{"compound": "Cs3CeNp3S8", "space_group": "R-3m", "method": "r2SCAN+rVV10", "formation energy [eV/atom]": -1.98}
{"compound": "Sc2Mn2Fe15", "space_group": "R-3m", "method": "DFT (r2SCAN)", "resistivity times mean free path along worst axis [×10⁻¹⁶ Ω m²]": 19.9, "spin polarisation of current [%]": 71}
{"compound": "Sr2Pt4Ge3Bi", "space_group": "P-4m2", "method": "DFT (r2SCAN)", "width of hyperbolic range [eV]": 0.00, "mean interband ε2 from 800 to 2500 nm": 34}
{"compound": "Cs3Sc2As3", "space_group": "P21/m", "method": "r2SCAN+rVV10", "electron effective mass [m_e]": 2.20}